First-principles data

| crystal | symmetry | system | functional | remark | maximum zone-center phonon frequency (no LO-TO splitting) [cm^-1] |
|---|---|---|---|---|---|
| MnFe2Ni | No. 139 | +2% biaxial strain in the (001) plane, other dimensions held | r²SCAN | doubtful: it relaxed to a cell whose proportions differ from the given one's by over 8%; without LO-TO splitting | 285 |